Computed values

- Pd$_4$Mo$_4$W$_7$V (I4mm, no. 107): r2SCAN mixing energy relative to V$_2$MoPd and W$_2$MoPd in the P4/nmm structure 4.271 meV atom⁻¹